VCo2Si6 [P-3m1, #164], Sn dopant on a Si site (Sn_Si) (next to 1 Co, 3 Si and 3 V), 1 out of 24 | GGA-PBE | substitution energy E_sub 1.08 eV
CdAl2SO3 [R-3m, #166], Ag dopant on a Cd site (Ag_Cd), 1 out of 4 | PET-OMat-S (machine-learned potential) | substitution energy E_sub 1.80 eV
IrCuAl4 [I422, #97], Cd dopant on an Al site (Cd_Al), 1 out of 16 | r²SCAN | substitution energy E_sub 0.99 eV
In2NAs [R3m, #160], O dopant on a N site (O_N), biaxially strained by -2% in the ordered crystal's own (0001) plane, 1 out of 7 | r²SCAN | substitution energy E_sub -2.30 eV
HgCdS2 [P6_3mc, #186], Te dopant on a S site (Te_S) (next to 3 Cd and 1 Hg), 1 out of 16 | GGA-PBEsol | substitution energy E_sub 0.65 eV
WCuAl4 [Cmme, #67], Li dopant on a Cu site (Li_Cu), 1 out of 6 | GGA-PBE (remark: doubtful: it includes the strain energy of another functional's geometry) | substitution energy E_sub 0.36 eV
TaN [P63/mmc], P substituting for N, 1 in 18 | GGA-PBEsol (remark: doubtful: it includes the strain energy of another functional's geometry) | substitution energy E_sub 4.13 eV
W2S3Te [P3m1, #156], Br dopant on a S site (Br_S) (site 3 of 3), 1 out of 12 | PBE+D3(BJ) | substitution energy E_sub 1.82 eV
ZrTi3N4 [Cmmm, #65], Bi dopant on a Zr site (Bi_Zr), 1 out of 4 | GGA-PBE | substitution energy E_sub 8.26 eV
CoNi2Si6 [Immm], Sb substituting for Si (next to 2 Co and 2 Ni), 1 in 24 | GGA-PBEsol | substitution energy E_sub 2.09 eV
Ga3AlO6 [R3, #146], Si dopant on an Al site (Si_Al), 1 out of 4 | GGA-PBEsol (remark: doubtful: it includes the strain energy of another functional's geometry) | substitution energy E_sub 2.81 eV
MgZn5O6 [P3m1, #156], Cl dopant on an O site (Cl_O) (site 2 of 6), 1 out of 18 | SevenNet-l3i5 (machine-learned potential) | substitution energy E_sub 1.61 eV
GaAlO3 [P-1, #2], Pb dopant on an Al site (Pb_Al), 1 out of 6 | r²SCAN (remark: doubtful: it includes the strain energy of another functional's geometry) | substitution energy E_sub 7.30 eV
rock-salt TiN [Fm-3m], Pb substituting for Ti, 1 in 16 | vdW-DF-cx (remark: doubtful: it includes the strain energy of another functional's geometry) | substitution energy E_sub 9.25 eV
Ge3Si7 [R3m], Al substituting for Ge (site 2 of 3), 1 in 9 | GGA-PBEsol (remark: doubtful: it includes the strain energy of another functional's geometry) | substitution energy E_sub 0.87 eV
B2 AlRh, Zn dopant on an Al site (Zn_Al), 1 out of 16 | GGA-PBE | substitution energy E_sub 0.83 eV